First-principles data

Task: estimate the HSE06 result for a (101) slab of Cu₂Al₅ (thickness ~8 Å, Ni replacing the outermost Cu atoms).
Answer: theoretical band-gap energy 0.00 eV

Task: estimate the r2SCAN result for a N_O center in Sr₂ScRuO₆ (R3̄) (1 out of 18) (remark: not the ground state).
Answer: largest on-site spin moment 1.742 Bohr magnetons

Task: estimate the PBEsol result for a neutral Ge_Al center (site 3 of 3) in Al₅Ge (Cmmm) (aluminum-rich, 36 atoms/cell).
Answer: defect formation enthalpy ΔHf -0.02 eV

Task: estimate the PBEsol result for an In_C center (site 3 of 3) in Ag₂CO₃ (P6̄) (1 out of 6).
Answer: net magnetic moment of the simulation cell (spin only) 0.941 Bohr magnetons and largest on-site spin moment 0.064 Bohr magnetons

Task: estimate the LDA result for the (100) face of RbMgSb (P4/nmm) (film thickness 12.1 Å).
Answer: E_surf 0.52 J m⁻²

Q: What does r²SCAN+SOC give for a sheet of ZrP2O6F2?
A: The theoretical largest spacing between adjacent energy levels near the Fermi level is 4.908 eV and the theoretical HOMO-LUMO energy gap ΔEHL is 4.908 eV.

Q: What does HSEsol give for LaYFe2CGe2 (Cm)?
A: The density of electronic states g(E) within roughly 0.2 eV on either side of the Fermi level is 0.324 states/eV per atom.

Task: estimate the PET-OMat-S (machine-learned potential) result for LaY₅Al₄ (P4/mmm).
Answer: formation energy -0.34 eV per atom

Task: estimate the r2SCAN result for the (101̄0) face of IrZnGa (P6̄2m) (film thickness 8.2 Å).
Answer: electron work function 4.64 eV

Task: estimate the PBEsol result for a Te_Se center in ordered Bi₂Se₀.₅S₀.₅ (P3̄m1) (1 out of 6).
Answer: substitutional energy 0.33 eV

Q: What does HSE06+SOC give for a two-dimensional structure of CrGe₂F₆ (P1̄) (layer number N = 1)?
A: The conduction band minimum below the vacuum level is 1.46 eV.

Q: What does SCAN+rVV10 give for Tl₂VCl₅F (I4mm) (remark: doubtful: it includes the strain energy of another functional's geometry)?
A: The mixing energy relative to Tl₂VF₆ and Tl₂VCl₆ in the Fm3̄m structure is -28.27 meV/atom.

Q: What does TASK give for the (100) face of MgSbSe₂Br (C2/m) (film thickness 13.0 Å)?
A: The conduction band minimum below the vacuum level is 3.92 eV.

Task: estimate the HSE06 result for the (001) surface of Au3Ag2Sn2 (C2/m) (12.7 Å film).
Answer: theoretical band-gap energy 0.00 eV

Q: What does MACE-MPA-0 (machine-learned potential) give for the (101̄0) face of CuPd₆AuSn₄ (P3̄m1) (film thickness 7.8 Å)?
A: The E_surf is 0.81 J m⁻².

Task: estimate the MACE-MPA-0 (machine-learned potential) result for a neutral P vacancy (site 5 of 6) in InAlP2 (Pmm2) (24-atom cell, from the pure elements) (remark: doubtful).
Answer: defect formation enthalpy ΔHf 2.59 eV

Task: estimate the optB86b-vdW+U result for PbMn₂Br₆ (C2/m).
Answer: CBM effective mass 0.78 m_e

Task: estimate the r²SCAN+rVV10 result for FeGe₅N₆O₃ (P1) (well-separated dopants) (remark: doubtful: it includes the strain energy of another functional's geometry).
Answer: pair binding energy (negative = bound) -0.242 eV

Q: What does PET-OMat-S (machine-learned potential) give for Sc₃Mn₂IrGe₃ (Amm2)?
A: The bulk modulus K is 112 GPa.

Task: estimate the LAK result for the (101) face of Mg₂GeSe₄ (I4̄2m) (film thickness 15.7 Å) (remark: doubtful: it includes the strain energy of another functional's geometry).
Answer: E_surf 0.41 J m⁻²

Task: estimate the r2SCAN result for a neutral In vacancy (site 2 of 2) in MnIn2HfO6 (R3) (40-atom cell).
Answer: average outward breathing displacement of the defect's nearest neighbours 0.202 Å and largest host-atom relaxation distance 0.337 Å

Task: estimate the PBEsol result for the (001) face of Sc₄FeTe (C2/c) (film thickness 10.1 Å).
Answer: E_surf 1.39 J m⁻²

Task: estimate the r²SCAN+SOC result for Ta₂WN₃ (P6̄m2).
Answer: theoretical band-gap energy 0.00 eV

Task: estimate the HISS result for the (110) face of ZrPdIn₂ (P4/mmm) (film thickness 9.1 Å) (remark: doubtful: it includes the strain energy of another functional's geometry).
Answer: E_surf 1.32 J m⁻²

Q: What does r2SCAN give for the (001) face of Bi₂SSe₂ (Pnma) (film thickness 11.5 Å)?
A: The E_surf is 0.24 J m⁻².

Q: What does rMS-RPBEl give for a two-dimensional structure of OsO₂Cl₂ (I4/mmm) (layer count 3) (remark: doubtful)?
A: The total magnetic moment per atom is 0.00 μB/atom.

Q: What does SOGGA give for a two-dimensional structure of HfTaTi₂Se₈ (C2/m) (layer number N = 1) (remark: doubtful)?
A: The electron work function is 5.02 eV.

Task: estimate the WC result for the (101̄0) face of Pd₆SnSb₂ (P6̄2m) (film thickness 12.9 Å).
Answer: electron work function 4.58 eV

Q: What does PBEsol give for TaRu2Ge (I4/mmm)?
A: The volume per atom is 14.5 Å3/atom.

Task: estimate the HISS result for the (112̄0) face of Ba₂MgAu₆Si (R3̄m) (film thickness 6.7 Å) (remark: doubtful: it includes the strain energy of another functional's geometry).
Answer: E_surf 0.57 J m⁻²

Q: What does MACE-MPA-0 (machine-learned potential) give for Au substituting for Pt (next to 1 Al, 7 Pt and 4 Zn) in Pt5Zn2Al (Pbam) (1 in 20)?
A: The substitutional energy is 0.47 eV.

Task: estimate the PBEsol result for HfCuZn (P6̄m2).
Answer: density of electronic states g(E) within roughly 0.4 eV on either side of the Fermi level 0.656 states/eV per atom